Formula  Space group  Case  Functional  Result
CrAu<sub>5</sub>  No. 65  molybdenum at the chromium position, sublattice concentration 1/4  PBEsol+DMFT  highest long-lived on-site d-electron moment in the paramagnetic (PM) phase 4.525 Bohr magnetons; max. instantaneous d moment 4.581 Bohr magnetons
(100)-oriented Cu<sub>5</sub>Al<sub>2</sub>Si surface  No. 139  5.6 Å slab  PBEsol  work function φ 4.58 eV